## monoclinic HfO2 (P21/c), La on Hf's site next to Nb on Hf's site, charge +1, spin 1/2, about C1 symmetry, nucleus: Hf with 7 O at 2.02 to 2.50 Å, 2.5 Å from the atom with the most spin
r²SCAN on HSE06 geometries results
remark: the isotropic part lacks core polarization
Hf-177 isotropic HFCC: -18.3 MHz
¹⁷⁷Hf anisotropic hyperfine parameter b (A∥ = a + 2b): -0.80 MHz